Compound  Space group  System  Functional  D(E) averaged from about 0.4 eV below to about 0.4 eV above EF [states/eV per atom]
HfZrCN  Pmn21  neutral C interstitial, 32-atom cell  DFT (PBE)  0.274
α-SnO  P4/nmm  under -0.75% of biaxial strain in the (001) plane  vdW-DF-C09  0.046